DFT results

Compound  Case  Theory  Breaking Nb–C bond length [Å]  Mayer bond order of the scissile niobium–carbon bond  Breaking H–O bond length [Å]  Mayer bond order of the scissile hydrogen–oxygen bond  Incipient Nb–O bond distance [Å]  BO_Mayer(Nb–O) of the forming bond
transition state of the gas-phase protolysis NbCp(CO)4 + HCOOH → Nb(HCOO)(CO)4 + CpH  singlet-state reaction  ωB97X-D3(BJ)  2.50  1.02  1.29  0.38  2.35  0.35